Simulation summary

With r²SCAN ΔSCF on r²SCAN+rVV10 geometries, we obtain for an F atom (bonded to Xe, and to Hf of the surface) of intact adsorbed XeF2 on OH-terminated m-HfO$_{2}$(001) (7.6 bridging OH nm⁻²) (coverage 0.95 per nm²) (remark: not checked against measurements; at best metastable, as a reacted form is lower) an initial-state part of the F 1s shift (relative to F bonded to Xe in gaseous XeF2) of 0.96 eV.
Calculations on C at the Ga site near the Si$_{3}$N$_{4}$-on-GaN polar-face interfaces (0.5 Å into the GaN from interface 1, the Ga face, (0001), of GaN against Si3N4) with HISS (remark: one site in one model; one charge is only metastable; includes a wider rearrangement of the stack; the same calculation in HSE06 missed its lab check) yield a transition level above valence band of GaN (-1/-2) of 4.37 eV, a transition level above valence band of GaN (-1/-3) of 4.44 eV and a transition level above valence band of GaN (-2/-3) of 4.51 eV.
Calculations on a Si dangling bond (backed by three Si) near the interface of SiO2 on Si(001) (0.7 Å into the Si from interface 2, total charge +1, reaction: Si-H → bare Si + H on a nearby anion) with HSE06 (remark: one path at one site in one model; this method missed its lab check) yield an energy of the transition state relative to the neutral passivated site alone and a hole at the valence edge of Si of 2.36 eV and an energy of the final state relative to the neutral passivated site alone and a hole at the valence edge of Si of 1.96 eV.
Calculations on a C₃≡Si• defect near the nitrided SiO$_{2}$/4H-SiC interface on the (0001) and (000-1) faces (0.7 Å into the 4H-SiC from interface 1, the Si face, (0001), of 4H-SiC against nitrided SiO2, total charge 0, reaction: Si-H → H in one of that atom's back bonds) with RPBE + transition-state theory with a kT/h prefactor (remark: one path at one site in one model; the same calculation in HSE06 missed its lab check) yield a log10 of the zero-point-corrected forward rate per second (at 125 °C) of -26.9 and a log10 of the zero-point-corrected forward rate per second (at 400 °C) of -10.4.